Calculated properties

Q: What does MS0 give for AlMg in #12 (remark: doubtful)?
A: The average Fermi velocity is 10.59 10⁵ m/s.

Q: What does SCAN give for BiLa in #123 (on the lattice of LaSb) (remark: doubtful)?
A: The average Fermi velocity is 4.038 10⁵ m/s.

Q: What does SCAN give for CV2 in #164?
A: The average Fermi velocity is 2.375 10⁵ m/s.

Task: estimate the PBEsol result for PdTe in #186 (remark: doubtful).
Answer: average Fermi velocity 5.453 10⁵ m/s

Q: What does r²SCAN give for CuAg in Pmma (on the lattice of AgAu) (remark: doubtful)?
A: The average Fermi velocity is 10.64 10⁵ m/s.

Task: estimate the HSE06 result for InAgSeTe in #160 (+1.2% biaxial strain in the (0001) plane) (remark: doubtful).
Answer: average Fermi velocity 4.000 10⁵ m/s

Q: What does WC give for ZnCu in #59 (remark: doubtful)?
A: The average Fermi velocity is 11.31 10⁵ m/s.

Task: estimate the LDA result for NiAs-type ScTe in P63/mmc (remark: doubtful).
Answer: average Fermi velocity 2.773 10⁵ m/s

Q: What does PBEsol give for PtCu in #51 (remark: doubtful)?
A: The average Fermi velocity is 3.177 10⁵ m/s.

Q: What does SCAN give for α-Ta2C (-4.5% biaxial strain in the (10-10) plane) (remark: doubtful)?
A: The average Fermi velocity is 4.384 10⁵ m/s.

Q: What does PBEsol give for PdCu in Pmmn?
A: The average Fermi velocity is 3.719 10⁵ m/s, the polycrystalline shear modulus in the Voigt-Reuss-Hill approximation is 55.38 GPa, the Young's modulus (Voigt–Reuss–Hill average) is 151.1 GPa, the Hill-averaged Poisson ratio is 0.364, the v_L (polycrystal) is 4.899 km s⁻¹ and the transverse elastic wave velocity in the polycrystal is 2.265 km s⁻¹.

Q: What does HSE06 give for TiIr in Pm-3m (at 8 GPa) (remark: doubtful)?
A: The average Fermi velocity is 7.196 10⁵ m/s.